DFT (r2SCAN) run on Ga5RhZr3 (P-62m) finished: interband part of Im ε(ω) at a photon energy of 3 eV = 19, interband part of Im ε(ω) at a photon energy of 5 eV = 11
DFT (r2SCAN) run on Y4CNS2 (P-3m1) finished: D(E_F) = 0.25 per eV per atom
DFT (r2SCAN) run on Ce2Tc2Ge2C (C2/m) finished: plasma energy = 1.90 eV, Fermi-surface rms average of v_F = 1.98 ×10⁵ m/s, product of electrical resistivity ρ and carrier mean free path λ = 32.0 ×10⁻¹⁶ Ω m², minimum plasma frequency = 1.29 eV, maximum plasma energy ħω_p = 2.51 eV, ρ_0λ along the best axis = 21.2 ×10⁻¹⁶ Ω m²
DFT (r2SCAN) run on AlIr2Sr2 (Immm) finished: elastic modulus c44 = 24.9 GPa, elastic modulus c55 = 38.4 GPa, elastic modulus c66 = 49.5 GPa
DFT (r2SCAN) run on PmBa2SbO6 (Fm-3m) finished: cell volume per atom = 16 Å³/atom
DFT (r2SCAN) run on Al3Cu2PdZr3 (P-62m) (remark: metallic, and in good metals electrons carry most of the heat) finished: carrier thermal conductivity at 300 K according to the Wiedemann–Franz law = 17 W/m·K, B/G = 1.80, longitudinal acoustic velocity = 6.09 km s⁻¹, transverse elastic wave velocity v_t = 3.44 km s⁻¹, average sound velocity = 3.83 km s⁻¹, Debye temp. = 444 K, minimal lattice thermal conductivity (k_min) = 1.1 W/m·K
r²SCAN+rVV10 run on C12H10ClF3O3 (P-1) finished: cell volume per atom = 10 Å³/atom
r²SCAN+U run on VGaMgO4 (Imma) finished: average electron effective mass = 6.00 m_e